MoRhIr2 (space group P3m1)
functional: LDA (VWN)
computed band gap: 0.00 eV

VZn3 (space group Pm-3m)
functional: LDA
density of states within about 0.2 eV of the Fermi level: 0.451 states/eV per atom
mean Fermi velocity: 3.866 10⁵ m/s

RuCoNi intermetallic (space group P21/m), (100) in-plane biaxial strain of +1%
functional: GGA-PBEsol
net magnetic moment: 0.50 μB per atom

YLiSi (space group P-62m), -3.6% biaxial strain in the (0001) plane
functional: GGA-PBEsol
volume: 18.5 Å³ per atom